First-principles data

mBJ run on perovskite potassium trifluoromagnesate, neutral Va_{Mg}, supercell size: 40 atoms finished: net spin magnetisation per cell = 2 μB, maximum spin magnetic moment on a single atom = 0.290 μB